Calculated properties

Compound & Symmetry & Method & Result \\
\hline
Hg3I & P-62m & r2SCAN+rVV10 & density 9.15 g/cm³; energy above competing phases 143 meV/atom; cohesive energy 0.92 eV/atom; states at Fermi level 0.46 per eV per atom \\
α-quartz BeF$_2$ & - & r2SCAN+rVV10 & net moment 0.00 μB per atom \\